Simulation summary

Calculations on C8H10CdK2N2 (C2/c, No. 15) with r2SCAN+rVV10 yield a mh* along c of 1.4 m0 and a hole effective mass perpendicular to the bc plane of 47 m0. Calculations on K7CaLu2B15O30 (R32) with r²SCAN yield an effective hole mass parallel to the ab plane of 4.3 m0 and a mh* along c of 4.6 m0.